DFT results

Task: estimate the r²SCAN result for Ba1 O10 Si3 Y2 (P21/m).
Answer: shear modulus 42 GPa and Young's modulus 109 GPa

Task: estimate the r²SCAN result for Ra3CdO4 (R-3c).
Answer: shear modulus 28 GPa and Young's modulus 75 GPa

Task: estimate the r²SCAN result for K1 P2 Rh2 (I4/mmm).
Answer: shear modulus 37 GPa and Young's modulus 92 GPa

Task: estimate the r²SCAN result for Ga1 Sb3 Zr5 (P63/mcm).
Answer: shear modulus 75 GPa and Young's modulus 186 GPa